Simulation summary

Q: What does r²SCAN+rVV10 give for C₄H₈MoNO₃S₂ (P2₁)?
A: The E_f is -0.54 eV per atom.